Simulation summary

crystal & symmetry & system & method & remark & result \\
\hline
Ba$_2$MnO$_6$Te & Fm-3m & (110) slab, 2 O termination above Ba$_2$MnTeO$_2$ & r2SCAN+U & - & local moment on the manganese atoms nearest the surface 3.96 μ_B \\
HoCoGa & Pnma & (100) surface, ending in Ho over Co & DFT (r2SCAN) & 4f moments left out & local moment on the cobalt atoms nearest the surface 1.37 μ_B \\
BaC$_2$CeFO$_6$ & R-3m & (0001) slab, a half layer of Ba termination above F & r2SCAN+U & - & local moment on the cerium atoms nearest the surface 0.95 μ_B \\
MnPt5 & C2/m & (110) surface, ending in half a plane of Mn over Pt & DFT (r2SCAN) & - & local moment on the manganese atoms nearest the surface 4.22 μ_B \\
BaCo$_2$O$_8$P$_2$ & R-3 & (01-15) slab, O termination above O & r2SCAN+U & - & local moment on the cobalt atoms nearest the surface 2.50 μ_B \\
plutonium(III) oxyfluoride & P4/nmm & (100) slab, PuOF termination above PuOF & DFT (r2SCAN) & - & local moment on the plutonium atoms nearest the surface 4.24 μ_B \\
UFe8Al4 & I4/mmm & (110) surface, ending in half a plane of Fe over 2 Al & DFT (r2SCAN) & - & local moment on the iron atoms nearest the surface 0.94 μ_B; local moment on the uranium atoms nearest the surface 1.14 μ_B \\
Ni3Pt & P4/mmm & (102) surface, ending in Ni3Pt over Ni3Pt & DFT (r2SCAN) & - & local moment on the nickel atoms nearest the surface 0.94 μ_B \\
BiGeO$_6$Rh & P-31c & (0001) slab, a half layer of Bi termination above 3 O & DFT (r2SCAN) & - & local moment on the rhodium atoms nearest the surface 0.71 μ_B \\
CoCrF$_5$ & Immm & (010) slab, F termination above CoCrF$_3$ & r2SCAN+U & - & local moment on the cobalt atoms nearest the surface 2.62 μ_B; local moment on the chromium atoms nearest the surface 2.34 μ_B \\
YMnGe & Pnma & (100) surface, ending in Y over Mn & DFT (r2SCAN) & - & local moment on the manganese atoms nearest the surface 4.05 μ_B \\
MnSb$_3$Zr$_5$ & P-62m & (10-10) slab, Sb termination above Sb and 2 Zr & DFT (r2SCAN) & - & local moment on the manganese atoms nearest the surface 3.15 μ_B \\